Relaxed structures from a DFT study of Si on Al's site next to Y on Al's site in Al2O3 (R-3c)

They can include metastable forms, forms that only their symmetry keeps from distorting, and reference structures, such as a clean host or a free molecule. Many lattices were held, and may come from another functional. Learned potentials proposed many of the starting structures, and made any amorphous part.

A supercell with the defect (74 Al, 114 O, 1 Si and 1 Y atoms, net moment 1 μB), relaxed in HSE06:
190
Lattice="4.7596 10.9917 -4.3321 7.1393 -9.6178 -4.3321 -11.8989 -1.374 -4.3321" pbc="T T T"
Al 0.033 -0.004 -11.083
Al 0.038 -2.774 -10.604
Al -2.377 1.421 -10.604
Al 2.406 1.388 -10.587
O -0.909 -4.166 -9.782
O -3.206 -3.076 -9.798
O 1.682 -2.883 -9.751
O -0.494 -1.238 -9.798
O -3.442 0.192 -9.798
O -0.698 1.298 -9.783
O -3.105 2.899 -9.752
O -0.918 4.147 -9.753
O -3.105 5.406 -9.754
O -3.114 -5.474 -9.726
O 4.038 -1.267 -9.743
O 1.537 0.042 -9.726
O 6.221 -0.005 -9.736
O 4.048 1.265 -9.743
O 1.661 2.876 -9.749
Al -4.78 -5.502 -8.908
Al 0.021 -5.515 -8.911
Al 2.393 -1.387 -8.908
Al 7.14 -1.387 -8.904
Al 4.769 2.749 -8.898
Al -4.756 2.767 -8.908
Al 0.005 2.777 -8.911
Al -2.379 6.88 -8.905
Y -2.381 -1.373 -8.792
Al -4.761 -8.246 -8.417
Al -2.38 -4.254 -8.432
Al 2.398 -4.14 -8.434
Al 4.76 0.001 -8.417
Al 9.518 0 -8.401
Al -4.876 0.065 -8.433
Al 0.113 0.067 -8.433
Al -2.375 4.148 -8.434
Al 2.389 4.122 -8.417
Al -4.747 8.241 -8.432
O -3.826 -9.619 -7.586
O -1.649 -8.368 -7.573
O -6.417 -8.341 -7.587
O -4.038 -6.764 -7.568
O 0.745 -6.785 -7.584
O -1.434 -5.579 -7.584
O -6.227 -5.488 -7.586
O 3.312 -5.512 -7.593
O 0.772 -4.287 -7.577
O -4.044 -4.238 -7.565
O 5.48 -4.238 -7.584
O 7.85 -2.659 -7.62
O -6.481 -2.648 -7.577
O 3.105 -2.648 -7.586
O 0.932 -1.382 -7.565
O 5.671 -1.385 -7.587
O 10.442 -1.372 -7.562
O -6.496 -0.092 -7.584
O 3.115 -0.114 -7.568
O 7.868 -0.115 -7.562
O -1.444 0.144 -7.55
O -4.03 1.499 -7.565
O 0.787 1.549 -7.584
O 5.482 1.498 -7.586
O 10.244 1.486 -7.562
O -6.22 2.756 -7.568
O -1.435 2.813 -7.576
O 3.31 2.757 -7.573
O 8.05 2.774 -7.62
O -4.021 4.014 -7.586
O 0.742 4.039 -7.584
O 5.486 4.021 -7.583
O -6.397 5.605 -7.587
O -1.644 5.625 -7.593
O 3.109 5.608 -7.566
O -3.831 6.866 -7.584
O 0.928 6.882 -7.585
O -6.384 8.128 -7.62
O -1.66 8.131 -7.568
O -4.022 9.725 -7.583
O -1.535 -2.943 -7.55
O -4.164 -1.321 -7.55
Al 0.036 -2.82 -6.754
Al 9.498 -2.776 -6.751
Al -4.842 -2.744 -6.755
Al -2.337 1.442 -6.755
Al 7.124 1.406 -6.751
Al -7.14 -6.851 -6.744
Al -2.382 -6.89 -6.73
Al 2.386 -6.878 -6.743
Al 4.742 -2.757 -6.744
Al -7.158 1.386 -6.73
Al 2.397 1.383 -6.73
Al -4.745 5.486 -6.744
Al 0.002 5.507 -6.743
Al 4.762 5.495 -6.727
Al -2.384 9.615 -6.727
Al -4.748 -5.487 -6.262
Al 0.002 -5.524 -6.255
Al 4.755 -5.496 -6.259
Al -7.167 -1.362 -6.255
Al 2.365 -1.367 -6.262
Al 7.096 -1.394 -6.272
Al -9.522 2.718 -6.255
Al -4.76 2.733 -6.262
Al 0.022 2.765 -6.255
Al 4.733 2.765 -6.255
Al -2.379 6.867 -6.259
Al 7.139 6.872 -6.259
Al 2.377 -9.62 -6.238
Al 2.382 6.87 -6.238
Si -2.38 -1.374 -6.017
O 6.363 0.122 -5.45
O 4.028 -9.733 -5.405
O 1.652 -8.13 -5.42
O 6.402 -8.134 -5.404
O -0.918 -6.879 -5.402
O 3.837 -6.868 -5.43
O -3.095 -5.591 -5.415
O 1.653 -5.613 -5.414
O 6.401 -5.612 -5.411
O -5.468 -3.991 -5.411
O -0.698 -4.038 -5.363
O 4.008 -4.017 -5.423
O 6.179 -2.763 -5.419
O -8.069 -2.748 -5.414
O -3.257 -2.693 -5.365
O 1.429 -2.74 -5.411
O -10.249 -1.488 -5.419
O -5.529 -1.499 -5.363
O -0.8 -1.474 -5.366
O 4.005 -1.493 -5.421
O -3.085 0.045 -5.365
O -7.88 0.112 -5.402
O 1.628 0.116 -5.415
O -10.449 1.357 -5.411
O -5.676 1.353 -5.415
O -0.915 1.415 -5.363
O 3.816 1.376 -5.417
O -7.86 2.618 -5.417
O -3.104 2.608 -5.411
O 1.655 2.646 -5.403
O 6.333 2.685 -5.393
O -5.471 4.216 -5.421
O -0.727 4.239 -5.415
O 4.018 4.248 -5.411
O -3.286 5.481 -5.423
O 1.454 5.497 -5.419
O 6.216 5.505 -5.411
O -0.732 6.758 -5.429
O 4.031 6.765 -5.404
O 1.653 8.356 -5.405
O 6.411 8.354 -5.43
O 3.834 9.62 -5.405
Al 4.746 -8.238 -4.572
Al 2.369 -4.126 -4.573
Al -9.526 -0.01 -4.566
Al 4.73 -0.009 -4.579
Al -2.373 4.115 -4.573
Al 2.372 4.131 -4.566
Al 4.769 8.252 -4.572
Al -2.354 -4.146 -4.542
Al -4.795 -0.012 -4.542
Al 0.006 0.035 -4.542
Al 2.374 -6.856 -4.1
Al 0.006 -2.771 -4.059
Al 4.732 -2.755 -4.102
Al -4.784 -2.742 -4.059
Al -7.146 1.365 -4.085
Al -2.364 1.392 -4.059
Al 2.373 1.383 -4.085
Al -0.011 5.485 -4.1
Al 4.756 5.497 -4.085
O 3.107 -5.376 -3.252
O 3.088 -2.861 -3.26
O 0.714 -1.263 -3.253
O 3.269 -0.001 -3.252
O -4.025 1.25 -3.253
O 0.912 4.116 -3.25
O 3.1 5.374 -3.254
O 0.926 -4.129 -3.236
O -1.646 -2.859 -3.23
O -4.034 -1.267 -3.229
O -6.218 -0.002 -3.234
O -1.462 0.005 -3.229
O 0.726 1.264 -3.234
O -1.649 2.867 -3.236
O 3.095 2.863 -3.241
Al -2.381 -1.374 -2.376
Al 2.368 -1.377 -2.411
Al -0.002 2.752 -2.395
Al -0.003 0.002 -1.906
